Q: What does r²SCAN+D3(BJ) give for SnHfS₄ [P3̄m1, #164]?
A: The computed smallest direct gap is 2.054 eV.

Q: What does PBE0 give for Sn₃S₂Se₄ [P3̄m1, #164]?
A: The computed smallest direct gap is 2.458 eV.

Task: estimate the hybrid DFT (HSE06) result for lutetium(III) selenide [R3̄c, #167].
Answer: computed smallest direct gap 3.223 eV

Q: What does hybrid DFT (HSE06) give for RhMnTiGe [F4̄3m, #216] (+0.8% isotropic strain within the (001) plane)?
A: The computed smallest direct gap is 1.442 eV, the energy relative to the unstrained cell is 2.217 meV/atom and the mean in-plane stress, positive in tension is 3.379 GPa.

Task: estimate the DD-RSH-CAM+SOC result for Rb2AuF [R-3m].
Answer: computed smallest direct gap 3.800 eV

Q: What does DSH give for Hf₂In₂O₇ [C2/m, #12] (keeping the Sc₂Hf₂O₇ lattice)?
A: The computed smallest direct gap is 5.810 eV.

Experiment gives unstrained InSe (rhombohedral, R3m) a smallest direct gap of 1.35 eV.
Task: estimate the HSE06+D3 result for 3R-indium monoselenide (-1% uniaxial deformation along [11̄00]).
Answer: computed smallest direct gap 1.296 eV, energy relative to the unstrained cell 0.597 meV/atom and uniaxial stress, positive in tension -0.628 GPa

Q: What does hybrid DFT (HSE06) give for GeGa₂O₄ [Ama2, #40] (-1% isotropic strain within the (010) plane)?
A: The computed smallest direct gap is 4.731 eV.

Task: estimate the DFT (r2SCAN) result for CsNaSeF6 [P312].
Answer: computed smallest direct gap 4.918 eV

Q: What does DFT (r2SCAN) give for Al₅As₄Sb [R3m, #160]?
A: The computed smallest direct gap is 1.300 eV.

Task: estimate the r²SCAN+D3(BJ) result for RbBC [P6₃/mmc, #194].
Answer: computed smallest direct gap 0.722 eV

When unstrained Cu2HgGeS4 (high-temperature orthorhombic, Pmn21) is measured, the band gap is 1.6 eV.
Task: estimate the DFT-PBEsol result for stannite Cu2HgGeS4 [I-42m] (-2.25% uniaxial strain along [110]) (remark: doubtful: the gap is so narrow that the bands may be crossed or inverted).
Answer: computed smallest direct gap 0.052 eV

Q: What does B3LYP give for GaAl2As3 [Cmc21] (on the lattice of GaAl2P3)?
A: The computed smallest direct gap is 2.750 eV.

Q: What does hybrid DFT (HSE06) give for Ga₄BSb₅ [Imm2, #44]?
A: The computed smallest direct gap is 0.665 eV and the hole mass (harmonic mean over directions) is 0.097 m_e.

Q: What does hybrid DFT (HSE06) give for yttrium arsenate [I4₁/a, #88] (keeping the ScAsO₄ lattice)?
A: The computed smallest direct gap is 7.039 eV.

In the lab, unstrained GaSb (F-43m) shows a band gap of 0.73 eV (298 K).
Task: estimate the DFT-PBEsol result for gallium antimonide [R3̄m, #166] (-2% uniaxial deformation along [0001]) (remark: doubtful: the gap is so narrow that the bands may be crossed or inverted).
Answer: computed smallest direct gap 0.135 eV